gaseous IrCl(PF3) (name: chloro(trifluorophosphine)iridium) was studied in binary-encounter-Bethe (BEB) theory on Hartree-Fock orbitals with an ωB97M-V threshold (remark: not checked against measurements; its ionization threshold is unsure; Hartree-Fock's electronic state may differ from DFT's), where its total electron-impact ionization cross section at 70 eV equals 13.1 Å², its total electron-impact ionization cross section at 100 eV equals 13.2 Å², its total electron-impact ionization cross section at 200 eV equals 11.2 Å², its total electron-impact ionization cross section at 500 eV equals 6.95 Å² and its total electron-impact ionization cross section at 1000 eV equals 4.32 Å².